DD-r2SCAN gives substitutional vanadium on the Zn site in wurtzite ZnO (total spin moment of 1 μB in the +2 charge state and 2 μB in the +1 charge state) a mass-weighted displacement ΔQ between the charge states (+2/+1) of 1.69 amu^½ Å and a largest displacement of an atom between the charge states (+2/+1) of 0.12 Å.
HSE06 gives interstitial O atom in the vicinity of the a-HfO<sub>2</sub>/a-SiO<sub>2</sub> interface (depth of 6.0 Å in amorphous HfO<sub>2</sub> from interface 1, 2 O neighbor(s) in charge state +2, 3 Hf neighbor(s) in charge state -2) (remark: one site in one model; a metastable level; includes a wider rearrangement of the stack; the defect moves or rebonds away from this site; not converged with the cell's size; its depth differs with its charge; this method missed its lab check; includes rebonding) a mass-weighted displacement ΔQ between the charge states (0/-1) of 24.1 amu^½ Å.
HISS predicts that Al on Si's site next to As on Si's site in alpha-quartz SiO2 (space group P3221) (net spin 0 μB at charge 0 and 1 μB at charge -1) (remark: one charge is never the lowest (negative U)) has a mass-weighted displacement ΔQ between the charge states (0/-1) of 4.99 amu^½ Å and a largest displacement of an atom between the charge states (0/-1) of 0.58 Å.
r2SCAN gives the vacancy–Mn complex (V<sub>N</sub>–Mn<sub>Ga</sub>) in wurtzite GaN (space group P6<sub>3</sub>mc) (total spin moment of 3 μB in the +2 charge state and 4 μB in the +1 charge state) a mass-weighted displacement ΔQ between the charge states (+2/+1) of 3.36 amu^½ Å and a largest displacement of an atom between the charge states (+2/+1) of 0.24 Å.